Calculated properties

r2SCAN+rVV10 gives AuI5 (C2/c) a V/N of 38.9 Å³ per atom.
r2SCAN meta-GGA predicts that La2Pt15Ag2 (R-3m) has a mean imaginary part of the interband dielectric function from 800 to 2500 nm of 53.